W2Mo (P-3m1, no. 164), (10-10)-oriented surface, 7.7 Å thick film by MACE-MPA-0 (machine-learned potential) => surface energy γ 3.64 J/m2
α-magnesium dihydride (P42/mnm, no. 136), (001)-oriented surface, 4.5 Å thick film by GGA-PBEsol => surface energy γ 0.87 J/m2
body-centered cubic gold, (110)-oriented surface, 11.5 Å thick film by EAM (force field) => surface energy γ 1.21 J/m2; vs lab value: Au (fcc, Fm-3m): mean surface energy 1.4 J/m²
AlBN2 (Cm, no. 8), (010)-oriented surface, 6.7 Å thick film by GGA-PBE => surface energy γ 1.95 J/m2